| Formula | Symmetry | Case | Functional | Remark | Result |
|---|---|---|---|---|---|
| ZnO | P6₃mc | wurtzite phase, (11-20) biaxial tension, equal in-plane strains, zero stress normal to the plane | r2SCAN | - | lowest normal-mode frequency of a small supercell at biaxial strain ε = 13% (centre-of-mass translations omitted, negative for an unstable mode) 1.76 THz |
| NiAl | Pm-3m | in tension along [210], other stresses relaxed | r2SCAN | - | lowest phonon frequency at 22.5% tensile strain (small-supercell wavevectors, translational modes excluded, negative if imaginary) 3.14 THz; lowest phonon frequency at 27.5% tensile strain (small-supercell wavevectors, translational modes excluded, negative if imaginary) 1.30 THz |
| SnS2 | P-3m1 | 1T polytype, in tension along [2-1-10], other stresses relaxed | r²SCAN+rVV10 | past the first instability in r2SCAN+rVV10 | lowest phonon frequency at 17.5% tensile strain (small-supercell wavevectors, translational modes excluded, negative if imaginary) -0.71 THz; lowest phonon frequency at 20% tensile strain (small-supercell wavevectors, translational modes excluded, negative if imaginary) -2.34 THz; lowest phonon frequency at 22.5% tensile strain (small-supercell wavevectors, translational modes excluded, negative if imaginary) -3.13 THz |
| GaSb | F-43m | tensile axis ∥ [111], all other σij = 0 | r2SCAN | - | lowest phonon frequency at 10% tensile strain (small-supercell wavevectors, translational modes excluded, negative if imaginary) 1.64 THz; lowest phonon frequency at 12.5% tensile strain (small-supercell wavevectors, translational modes excluded, negative if imaginary) 1.70 THz |